* α-sodium metaaluminate, +1.2% biaxial strain in the (0001) plane, indexed on the ordered cell: rSCAN computed largest spacing between adjacent energy levels near the Fermi level 5.241 eV, computed energy gap between occupied and unoccupied states 5.241 eV
* wolfram (W), (110) facet, d_slab = 8.9 Å: rev-vdW-DF2 WF 5.09 eV [measured: work function 5.25 eV ((110) face, clean surface before Cs exposure)]
* Ag₁₀SbPS₈ in Cm, monoclinic: r2SCAN CBM effective mass 0.31 m0
* Ti₂ZrSe₄Te₂ in C2/m, monoclinic: r2SCAN average DOS within approximately ±0.4 eV of the Fermi level 0.278 states/eV per atom
* manganese iron germanide MnFeGe₂ in P2₁, monoclinic, (100) facet, d_slab = 4.6 Å: PBE WF 4.57 eV
* zirconium titanium silicide ZrTiSi₂ in Pmn2₁, orthorhombic, (100) facet, d_slab = 7.4 Å: r2SCAN average DOS within approximately ±0.2 eV of the Fermi level 0.523 states/eV per atom
* (110)-oriented intermetallic ThPdSn surface in F4̄3m, cubic, d_slab = 9.5 Å: HSE06 computed band-gap energy 0.45 eV
* InBGa4Al6Sb12 in Cm: PBEsol ρ 4.954 g/cm3, mean nearest-neighbour (NN) spacing 2.582 Å, unit-cell parameter a 14.30 Å, lattice parameter b 12.97 Å, c lattice constant 7.449 Å, conventional unit cell angle β 100.3 °
* AuBe in P213, (001) surface, 11.6 Å film: PBEsol WF 4.83 eV
* GeSiO₄ in Pmn2₁, orthorhombic: HSE06@PBE computed band-gap energy 4.85 eV
* (001)-oriented SnOS surface in P2₁3, cubic, d_slab = 5.7 Å: PBE electron affinity χ 5.41 eV
* Cd₂ZnHgSSe₃ in Pm, monoclinic: HSE06 computed band-gap energy 1.27 eV